* intermetallic Fe₂PtPd (Pmmm), in the unit cell of Fe₂PtNi: DFT-PBEsol DOS near E_F (about ±0.2 eV) 0.618 states/eV per atom, Fermi velocity averaged over the Fermi surface 4.573 10⁵ m/s, spin polarisation of the electronic states near the Fermi level -28.67 %, maximum local spin moment 2.722 μ_B
* intermetallic Ni₄AgCuSn₂ (P4/mmm), [100] axis strained by +1%, remaining dimensions unchanged: DFT-PBEsol DOS near E_F (about ±0.2 eV) 0.572 states/eV per atom, strain energy per atom 0.979 meV atom⁻¹, longitudinal stress in uniaxial tension (+) or compression (−) 2.420 GPa
* ScTlSe2 (R-3m), -1.2% uniaxial strain along [0001]: DFT-PBEsol lowest Γ-point phonon frequency excluding acoustic modes (imaginary reported as negative) 51.08 cm^-1
* Au₂BrI (Amm2): PBE+D3(BJ) crystal density 8.914 g/cm3, mean NN distance 2.619 Å, lattice parameter along the a axis 3.804 Å, lattice constant b 6.987 Å, c 8.422 Å, ⟨d⟩ from the Br site to its 2 NNs 2.582 Å